At the RPBE level, perfect face-centred cubic Cu (pulled normal to (551) at 0 K with the lateral lattice held and no shear, in its smallest cell, which allows no slip, tension positive) shows a normal stress (at 0% strain) of 0.1 GPa, a normal stress (at 3% strain) of 4.8 GPa, a normal stress (at 6% strain) of 8.5 GPa, a normal stress (at 9% strain) of 11.4 GPa, a normal stress (at 12% strain) of 13.5 GPa and a normal stress (at 15% strain) of 14.7 GPa. According to PBEsol, the Σ5 (210)[001] symmetric tilt grain boundary in fcc Ir (pulled along its normal at 0 K with the lateral lattice held, 30-site bicrystal 3.9 Å across at its narrowest with boundaries 13 Å apart, 450 eV cutoff, strain counted from the clean bicrystal's length, tension positive) (remark: not fully relaxed; a rearranged structure's, as it has already given way in part) has a normal stress (at 21% strain) of 15.4 GPa. According to r²SCAN, Ga on Al sites at the Σ9 (221)[11̄0] STGB in fcc Al (one Ga atom per 0.48 nm² of boundary, pulled along its normal at 0 K with the lateral lattice held, 80-site bicrystal 5.6 Å across at its narrowest with boundaries 14 Å apart, strain counted from the clean bicrystal's length, tension positive) (remark: a rearranged structure's, as it has already given way in part) has a normal stress (at 15% strain) of 8.2 GPa, a normal stress (at 18% strain) of 9.1 GPa and a normal stress (at 19.5% strain) of 9.1 GPa. According to PBEsol, the Σ3 (111)[1-10] symmetric tilt grain boundary in fluorite CoSi2 (pulled along its normal at 0 K with the lateral lattice held, 30-site bicrystal 3.8 Å across at its narrowest with boundaries 15 Å apart, 450 eV cutoff, strain counted from the clean bicrystal's length, tension positive) (remark: a lower structure of the boundary may exist; the cell has a further fault beside this boundary) has a normal stress (at 0% strain) of -0.4 GPa, a normal stress (at 3% strain) of 9.1 GPa, a normal stress (at 6% strain) of 16.9 GPa, a normal stress (at 9% strain) of 22.8 GPa, a normal stress (at 12% strain) of 26.4 GPa and a normal stress (at 15% strain) of 28.9 GPa.